r2SCAN on HSE06 geometries gives vanadium substituting for titanium in rutile titanium dioxide (charge -1, spin 1, about D2h symmetry, nucleus: V with 6 O at 2.00 to 2.01 Å, part of the defect and with the most spin) (remark: not checked against measurements) a ⁵¹V nuclear quadrupole coupling constant (NQCC) of 6.65 MHz.